Computed values

According to r2SCAN shifted to the HSE06 gap, tetragonal double perovskite Sr₂GaSbO₆ has a refractive index at long wavelengths of 1.93, an electronic permittivity of 3.72, a refractive index at 589 nm of 1.96, a birefringence at long wavelengths of 0.005, a birefringence at 589 nm of 0.004 and a Abbe number of 34.
According to r2SCAN shifted to the HSE06 gap, the cadmium rhodium neptunium oxide CdRhNpO₆ (space group P-31c) has a refractive index at long wavelengths of 2.80, an electronic permittivity of 7.83, a refractive index at 589 nm of 2.20, a birefringence at long wavelengths of 0.568, a birefringence at 589 nm of 1.277 and an onset of direct absorption at 1 per μm of 1.38 eV.
At the r2SCAN shifted to the HSE06 gap level, AuAsP₂O₈ (space group C2/m) shows a refractive index at long wavelengths of 1.73, an electronic permittivity of 2.99, a refractive index at 589 nm of 1.76, a birefringence at long wavelengths of 0.080, a birefringence at 589 nm of 0.102 and a Abbe number of 26.
At the r2SCAN+rVV10 shifted to the HSE06 gap level, TlYGeCl₆ (space group P312) shows a refractive index at long wavelengths of 1.92, an electronic permittivity of 3.68, a refractive index at 589 nm of 1.98, a birefringence at long wavelengths of 0.032, a birefringence at 589 nm of 0.038 and a Abbe number of 21.
At the r2SCAN+rVV10 shifted to the HSE06 gap level, Ba₂OBr₂ (space group Ibam) shows a refractive index at long wavelengths of 1.81, an electronic permittivity of 3.29, a refractive index at 589 nm of 1.85, a birefringence at long wavelengths of 0.020, a birefringence at 589 nm of 0.021 and a Abbe number of 37.
At the r2SCAN+rVV10 shifted to the HSE06 gap level, KPuSe2 (space group R-3m) shows a refractive index at long wavelengths of 2.27, an electronic permittivity of 5.17, a refractive index at 589 nm of 2.47, a birefringence at long wavelengths of 0.266, a birefringence at 589 nm of 0.446 and an onset of direct absorption at 1 per μm of 2.39 eV.
According to r2SCAN shifted to the HSE06 gap + spin-orbit coupling, Rb2LiNp3O12 (space group R-3m) has a refractive index at long wavelengths of 2.07, an electronic permittivity of 4.29, a refractive index at 589 nm of 2.21, a birefringence at long wavelengths of 0.149, a birefringence at 589 nm of 0.270 and an onset of direct absorption at 1 per μm of 2.59 eV.
At the r2SCAN+U shifted to the HSE06 gap level, orthorhombic WO2 (space group Pnma) shows a refractive index at long wavelengths of 3.02, an electronic permittivity of 9.10, a refractive index at 589 nm of 3.73, a birefringence at long wavelengths of 0.777, a birefringence at 589 nm of 1.328 and an onset of direct absorption at 1 per μm of 1.89 eV.